Simulation summary

1. Ga₈Sn(100) surface (I4/mmm, No. 139), t_film = 8.7 Å: DFT (LDA) density of states within about 0.2 eV of the Fermi level 0.445 states/eV per atom
2. Rh₃Sn (I4/mmm, No. 139): WC density of states within about 0.2 eV of the Fermi level 1.338 states/eV per atom, mean Fermi velocity 1.990 10⁵ m/s
3. Sc₆SbSe₅(010) surface (C2/m, No. 12), t_film = 11.6 Å: DFT-r2SCAN density of states within about 0.2 eV of the Fermi level 0.506 states/eV per atom
4. Au₂GaSn₂(010) surface (Cmc2₁, No. 36), t_film = 19.4 Å: DFT-r2SCAN density of states within about 0.2 eV of the Fermi level 0.271 states/eV per atom
5. BaLaPd₂P₂ (P3̄m1, No. 164): DFT-HSE06 density of states within about 0.2 eV of the Fermi level 0.216 states/eV per atom
6. Ru₂IrSi₃(110) surface (P4/mmm, No. 123), t_film = 4.2 Å: TM (remark: doubtful) density of states within about 0.2 eV of the Fermi level 0.591 states/eV per atom
7. tantalum nitride (P6̄2m, No. 189): DFT-r2SCAN density of states within about 0.2 eV of the Fermi level 0.086 states/eV per atom
8. Co3PtPd2, (100) film, about 11 Å thick (on the ordered crystal's own axes), with Ir for the outermost Pd: HISS density of states within about 0.2 eV of the Fermi level 0.232 states/eV per atom, spin polarisation near the Fermi level 8.81 %, largest spin moment on one atom 2.478 μB